Simulation summary

ordered Rb0.5Li0.5NbO3 (space group R3, no. 146) by HSE06@PBE -> calculated energy gap 6.0 eV